First-principles data

Calculations on a single gas-phase pair of neutral B and Rh atoms (most stable electronic state found, E = 0 for the dissociated atoms) with scalar-relativistic Hartree-Fock (remark: not checked against measurements) yield an interatomic potential at 0.4 Å of 888.4 eV, an interatomic potential at 0.45 Å of 641.3 eV, an interatomic potential at 0.5 Å of 475.0 eV, an interatomic potential at 0.6 Å of 273.8 eV, an interatomic potential at 0.7 Å of 161.3 eV and an interatomic potential at 0.8 Å of 92.96 eV.

With scalar-relativistic Hartree-Fock, we obtain for a single gas-phase pair of neutral Sc and Zr atoms (most stable electronic state found, E = 0 for the dissociated atoms) (remark: not checked against measurements) an interatomic potential at 0.6 Å of 856.9 eV, an interatomic potential at 0.7 Å of 522.1 eV, an interatomic potential at 0.8 Å of 322.8 eV, an interatomic potential at 0.9 Å of 201.8 eV, an interatomic potential at 1 Å of 130.6 eV and an interatomic potential at 1.1 Å of 85.71 eV.

Calculations on an isolated pair of neutral V atoms (lowest electronic state found, relative to the separate atoms) with scalar-relativistic ωB97M-V (remark: not checked against measurements) yield an interatomic potential at 0.5 Å of 999.7 eV, an interatomic potential at 0.6 Å of 526.4 eV, an interatomic potential at 0.7 Å of 280.6 eV, an interatomic potential at 0.8 Å of 155.8 eV, an interatomic potential at 0.9 Å of 88.73 eV and an interatomic potential at 1 Å of 51.06 eV.

Calculations on an isolated pair of neutral Ti and Zn atoms (lowest electronic state found, relative to the separate atoms) with scalar-relativistic MP2 (remark: not checked against measurements) yield an interatomic potential at 1.1 Å of 55.28 eV, an interatomic potential at 1.2 Å of 36.19 eV, an interatomic potential at 1.3 Å of 24.33 eV, an interatomic potential at 1.4 Å of 16.55 eV, an interatomic potential at 1.5 Å of 11.47 eV and an interatomic potential at 1.6 Å of 8.280 eV.

Calculations on a single gas-phase pair of neutral Sr and Pd atoms (most stable electronic state found, E = 0 for the dissociated atoms) with scalar-relativistic MP2 (remark: not checked against measurements; less sure, as one determinant describes the pair poorly) yield an interatomic potential at 0.7 Å of 867.6 eV.

With scalar-relativistic Hartree-Fock, we obtain for a single gas-phase pair of neutral B and Sr atoms (most stable electronic state found, E = 0 for the dissociated atoms) (remark: not checked against measurements) an interatomic potential at 0.125 Å of 8978.8 eV, an interatomic potential at 0.15 Å of 6480.6 eV, an interatomic potential at 0.2 Å of 3750.5 eV, an interatomic potential at 0.25 Å of 2424.7 eV, an interatomic potential at 0.3 Å of 1672.9 eV and an interatomic potential at 0.35 Å of 1169.9 eV.

Calculations on a single gas-phase pair of neutral Mn and Nb atoms (most stable electronic state found, E = 0 for the dissociated atoms) with scalar-relativistic Hartree-Fock (remark: not checked against measurements) yield an interatomic potential at 1.2 Å of 40.20 eV, an interatomic potential at 1.3 Å of 26.49 eV, an interatomic potential at 1.4 Å of 18.02 eV, an interatomic potential at 1.5 Å of 12.72 eV, an interatomic potential at 1.6 Å of 9.251 eV and an interatomic potential at 1.8 Å of 4.997 eV.

With scalar-relativistic Hartree-Fock, we obtain for a single gas-phase pair of neutral Be and Y atoms (most stable electronic state found, E = 0 for the dissociated atoms) (remark: not checked against measurements) an interatomic potential at 1.4 Å of 9.546 eV, an interatomic potential at 1.5 Å of 7.183 eV, an interatomic potential at 1.6 Å of 5.465 eV, an interatomic potential at 1.8 Å of 2.893 eV, an interatomic potential at 2 Å of 1.346 eV and an interatomic potential at 2.2 Å of 0.425 eV.

With scalar-relativistic PBE0, we obtain for a single gas-phase pair of neutral Kr and Hg atoms (most stable electronic state found, E = 0 for the dissociated atoms) (remark: not checked against measurements) an interatomic potential at 1.4 Å of 48.47 eV, an interatomic potential at 1.5 Å of 33.36 eV, an interatomic potential at 1.6 Å of 23.21 eV, an interatomic potential at 1.8 Å of 11.61 eV, an interatomic potential at 2 Å of 6.052 eV and an interatomic potential at 2.2 Å of 3.256 eV.

With scalar-relativistic MP2, we obtain for a single gas-phase pair of neutral Si and S atoms (most stable electronic state found, E = 0 for the dissociated atoms) (remark: not checked against measurements) an interatomic potential at 1.6 Å of -3.522 eV.

With scalar-relativistic ωB97M-V, we obtain for a single gas-phase pair of neutral As and Xe atoms (most stable electronic state found, E = 0 for the dissociated atoms) (remark: not checked against measurements) an interatomic potential at 2.2 Å of 2.924 eV, an interatomic potential at 2.4 Å of 1.808 eV, an interatomic potential at 2.6 Å of 1.376 eV, an interatomic potential at 2.8 Å of 0.880 eV, an interatomic potential at 3 Å of 0.470 eV and an interatomic potential at 3.25 Å of 0.195 eV.

With scalar-relativistic r²SCAN, we obtain for a single gas-phase pair of neutral Te and Os atoms (most stable electronic state found, E = 0 for the dissociated atoms) (remark: not checked against measurements; lacks spin-orbit coupling, which matters here) an interatomic potential at 2 Å of -0.473 eV and an interatomic potential at 2.2 Å of -2.867 eV.

Calculations on a single gas-phase pair of neutral B and Ga atoms (most stable electronic state found, E = 0 for the dissociated atoms) with scalar-relativistic PBE0 (remark: not checked against measurements) yield an interatomic potential at 0.1 Å of 10847.3 eV, an interatomic potential at 0.125 Å of 7527.7 eV, an interatomic potential at 0.15 Å of 5448.5 eV, an interatomic potential at 0.2 Å of 3090.8 eV, an interatomic potential at 0.25 Å of 1906.8 eV and an interatomic potential at 0.3 Å of 1263.4 eV.

With scalar-relativistic PBE0, we obtain for a single gas-phase pair of neutral F and Hg atoms (most stable electronic state found, E = 0 for the dissociated atoms) (remark: not checked against measurements) an interatomic potential at 0.25 Å of 6955.4 eV, an interatomic potential at 0.3 Å of 4472.4 eV, an interatomic potential at 0.35 Å of 3005.2 eV, an interatomic potential at 0.4 Å of 2101.4 eV, an interatomic potential at 0.45 Å of 1510.1 eV and an interatomic potential at 0.5 Å of 1102.9 eV.

With scalar-relativistic r²SCAN, we obtain for a single gas-phase pair of neutral Mg and Rh atoms (most stable electronic state found, E = 0 for the dissociated atoms) (remark: not checked against measurements) an interatomic potential at 0.2 Å of 9898.9 eV, an interatomic potential at 0.25 Å of 6071.9 eV, an interatomic potential at 0.3 Å of 3969.1 eV, an interatomic potential at 0.35 Å of 2746.2 eV, an interatomic potential at 0.4 Å of 1976.3 eV and an interatomic potential at 0.45 Å of 1430.1 eV.

With scalar-relativistic MP2, we obtain for a single gas-phase pair of neutral Mg and Cd atoms (most stable electronic state found, E = 0 for the dissociated atoms) (remark: not checked against measurements) an interatomic potential at 1.8 Å of 5.554 eV, an interatomic potential at 2 Å of 2.986 eV, an interatomic potential at 2.2 Å of 1.585 eV, an interatomic potential at 2.4 Å of 0.814 eV, an interatomic potential at 2.6 Å of 0.394 eV and an interatomic potential at 2.8 Å of 0.168 eV.

With scalar-relativistic ωB97M-V, we obtain for a single gas-phase pair of neutral Ge and I atoms (most stable electronic state found, E = 0 for the dissociated atoms) (remark: not checked against measurements) an interatomic potential at 1.3 Å of 55.06 eV, an interatomic potential at 1.4 Å of 36.64 eV, an interatomic potential at 1.5 Å of 23.95 eV, an interatomic potential at 1.6 Å of 15.13 eV, an interatomic potential at 1.8 Å of 4.767 eV and an interatomic potential at 2 Å of -0.081 eV.

With scalar-relativistic r²SCAN, we obtain for a single gas-phase pair of neutral Ne and Se atoms (most stable electronic state found, E = 0 for the dissociated atoms) (remark: not checked against measurements) an interatomic potential at 1 Å of 51.70 eV, an interatomic potential at 1.1 Å of 32.02 eV, an interatomic potential at 1.2 Å of 20.34 eV, an interatomic potential at 1.3 Å of 13.26 eV, an interatomic potential at 1.4 Å of 8.889 eV and an interatomic potential at 1.5 Å of 6.156 eV.

With scalar-relativistic ωB97M-V, we obtain for a single gas-phase pair of neutral Ne and Rb atoms (most stable electronic state found, E = 0 for the dissociated atoms) (remark: not checked against measurements) an interatomic potential at 0.5 Å of 782.4 eV, an interatomic potential at 0.6 Å of 460.5 eV, an interatomic potential at 0.7 Å of 272.3 eV, an interatomic potential at 0.8 Å of 163.7 eV, an interatomic potential at 0.9 Å of 102.8 eV and an interatomic potential at 1 Å of 67.69 eV.

Calculations on a single gas-phase pair of neutral Se and Re atoms (most stable electronic state found, E = 0 for the dissociated atoms) with scalar-relativistic CCSD(T) (remark: not checked against measurements; lacks spin-orbit coupling, which matters here) yield an interatomic potential at 1.6 Å of 10.37 eV, an interatomic potential at 1.8 Å of 1.670 eV, an interatomic potential at 2 Å of -1.676 eV and an interatomic potential at 2.2 Å of -2.774 eV.

With scalar-relativistic MP2, we obtain for a single gas-phase pair of neutral V and Te atoms (most stable electronic state found, E = 0 for the dissociated atoms) (remark: not checked against measurements) an interatomic potential at 0.4 Å of 3662.1 eV, an interatomic potential at 0.45 Å of 2660.6 eV, an interatomic potential at 0.5 Å of 1966.0 eV, an interatomic potential at 0.6 Å of 1076.4 eV, an interatomic potential at 0.7 Å of 627.2 eV and an interatomic potential at 0.8 Å of 392.4 eV.

Calculations on a single gas-phase pair of neutral F and Ge atoms (most stable electronic state found, E = 0 for the dissociated atoms) with scalar-relativistic PBE0 (remark: not checked against measurements) yield an interatomic potential at 0.15 Å of 9670.1 eV, an interatomic potential at 0.2 Å of 5527.9 eV, an interatomic potential at 0.25 Å of 3523.7 eV, an interatomic potential at 0.3 Å of 2347.7 eV, an interatomic potential at 0.35 Å of 1583.4 eV and an interatomic potential at 0.4 Å of 1098.1 eV.

With scalar-relativistic Hartree-Fock, we obtain for a single gas-phase pair of neutral Hf and Os atoms (most stable electronic state found, E = 0 for the dissociated atoms) (remark: not checked against measurements) an interatomic potential at 1 Å of 267.6 eV.

With scalar-relativistic ωB97M-V, we obtain for an isolated pair of neutral B and Au atoms (lowest electronic state found, relative to the separate atoms) (remark: not checked against measurements) an interatomic potential at 0.5 Å of 633.0 eV, an interatomic potential at 0.6 Å of 361.7 eV, an interatomic potential at 0.7 Å of 211.8 eV, an interatomic potential at 0.8 Å of 123.1 eV, an interatomic potential at 0.9 Å of 72.01 eV and an interatomic potential at 1 Å of 42.14 eV.